DFT results

With RPBE on rescaled r2SCAN geometries, we obtain for a pair of substitutional tungsten (replacing copper) and interstitial nitrogen atoms in copper (Fm-3m, #225) (108-site supercell, 1.86 Å apart, sharing 4 host neighbours, N beside 5 Cu) (remark: not checked against measurements) a pair binding energy (positive when binding is favorable) of 1.413 eV.